Q: What does r2SCAN give for CuZr<sub>5</sub>Sb<sub>3</sub> (P6<sub>3</sub>/mcm)?
A: The volume is 20.8 Å³/atom.

Task: estimate the r2SCAN result for SrCu6As4 (P-6m2).
Answer: bulk modulus 98 GPa